DFT results

ZnPtW2S8 [P42/mcm] by r2SCAN with independent particles and HSE06's gap, where absorption reaches 1 per μm (remark: by direct transitions alone, 0.72 eV above the indirect gap) => photon energy at which absorption reaches 1 per μm 2.49 eV